Y$_3$MnAlPS$_6$ (No. 1), middle one of the dopant pairs; HSE06 (remark: not the ground state); calculated largest E$_g$ near the Fermi energy: 0.611 eV; calculated occupied-unoccupied gap: 0.611 eV; total magnetic moment per cell: 8 μB; maximum atom-resolved spin moment: 4.138 μB; pair interaction energy E$_{int}$ (negative values indicate attraction): 0.705 eV
KSO4 (P-1), neutral O vacancy (site 3 of 4), 24-atom cell, from the pure elements; HSE06 (remark: doubtful: it relaxed to a cell whose proportions differ from the given one's by over 8%); defect formation enthalpy ΔH$_f$: 2.5 eV
ZrSn2Se6 (P-3m1), Sb substituting for Se (site 3 of 3), 1 in 24; rev-vdW-DF2 (remark: doubtful); total magnetic moment per cell: 0.332 μB; maximum atom-resolved spin moment: 0.064 μB
BaMnN$_3$ (No. 63), (100)-oriented surface, 8.3 Å slab; HSE06; calculated band gap: 0.0 eV
Sc$_4$Sb$_2$AsTe (No. 10), W$_\text{Sc}$ defect (next to 2 As, 3 Sb and 1 Te), 1-in-16 replacement; SOGGA; DOS near E$_F$ (about ±0.4 eV): 0.381 states/eV per atom
ZnGeO3 (Pnma), Pt substituting for Zn, 1 in 8; GGA-PBEsol; calculated occupied-unoccupied gap: 0.053 eV
IrAlO$_4$ (No. 65); LDA+U; DOS near E$_F$ (about ±0.4 eV): 0.460 states/eV per atom
HfZrV$_2$S$_8$ (No. 12), freestanding sheet, layer count 1; r²SCAN+D3(BJ); vacuum work function: 6.2 eV
Ti$_4$Ru$_5$Ga (No. 123), (110)-oriented surface, 4.3 Å slab; GGA-PBEsol; surface energy: 2.6 J/m^2
Ni$_2$CoIn$_2$ (No. 164); SOGGA11; magnetic moment per atom: 0.4 Bohr magnetons per atom
Cs$_2$TlMnCl$_6$ (No. 225), neutral Tl$_\text{Cs}$ defect, 40-atom supercell, elemental reference states; GGA-PBEsol; defect formation enthalpy ΔH$_f$: 2.6 eV
MgPb$_4$S$_5$ (No. 71), neutral V$_\text{S}$ defect (site 3 of 3), 30-atom supercell, elemental reference states; GGA-PBEsol; defect formation enthalpy ΔH$_f$: 2.0 eV
Al$_4$Hf$_2$NbC$_6$ (No. 166), W$_\text{Hf}$ defect, 1-in-8 replacement; BEEF-vdW (remark: doubtful: it includes the strain energy of another functional's geometry); substitution energy: 2.6 eV
Al7P3As4 (R3m), neutral As vacancy (site 4 of 4), 42-atom cell; rev-vdW-DF2 (remark: doubtful); total magnetic moment per cell: 0.111 μB; maximum atom-resolved spin moment: 0.006 μB
SrAuCuGe$_2$ (No. 119), Sn$_\text{Ge}$ defect, 1-in-10 replacement; LDA; DOS near E$_F$ (about ±0.4 eV): 0.335 states/eV per atom
Ta$_2$CN (No. 187), (11$\bar{2}$0)-oriented surface, 6.0 Å slab; r²SCAN; vacuum work function: 4.5 eV
TiTaV$_2$Ge$_2$ (No. 99), Zr$_\text{Ta}$ defect, 1-in-4 replacement; r²SCAN; lattice parameter a: 3.588 Å; unit-cell parameter c: 7.109 Å; avg. dopant–NN distance (5 neighbors): 2.678 Å; relative change in volume per atom: 1.395 %
AgAuCl$_4$, Hg$_\text{Ag}$ defect in a sheet, 1-in-6 replacement; r²SCAN; vacuum work function: 6.0 eV
SrNi4O8 (R-3m), Sb substituting for Ni (site 1 of 2), 1 in 8; r²SCAN; DOS near E$_F$ (about ±0.4 eV): 0.180 states/eV per atom; spin polarisation near the Fermi level: 30.54 %; total magnetic moment per cell: 4.996 μB; maximum atom-resolved spin moment: 1.688 μB
TiFe2Al5 (I4/mmm), (100) surface, 5.9 Å film; GGA-PBEsol; magnetic moment per atom: 0.5 Bohr magnetons per atom
LaTiSb$_2$ (No. 129); GGA-PBEsol; formation energy per atom: -0.8 eV/atom
HfNbSn$_2$S$_8$, neutral Hf$_\text{Sn}$ defect (site 1 of 2) in a sheet, 36-atom supercell; r²SCAN+D3(BJ)-ATM; DOS near E$_F$ (about ±0.4 eV): 0.267 states/eV per atom
ScSb$_5$Se$_6$Te$_3$, freestanding sheet; HSE06; calculated largest E$_g$ near the Fermi energy: 1.335 eV; calculated occupied-unoccupied gap: 1.335 eV
Y$_4$Ag$_2$InGa (No. 166), neutral V$_\text{Y}$ defect (14-fold site), 32-atom supercell; HSE12s; DOS near E$_F$ (about ±0.4 eV): 0.471 states/eV per atom